With ωB97X-D3(BJ), we obtain for gaseous Cr(C2H4)(CO)5 (name: pentacarbonyl(ethylene)chromium) a shortest Cr-C distance (center to ligand) of 1.873 Å, a longest Cr-C distance (center to ligand) of 2.292 Å, a smallest C-Cr-C angle of 87 degrees, a largest C-Cr-C angle of 177 degrees, a smallest C-Cr-C2H4 angle of 89 degrees and a largest C-Cr-C2H4 angle of 180 degrees.